crystal	symmetry	theory	V/N [Å³ per atom]
ZnHfMoO₆	P-1	r2SCAN	11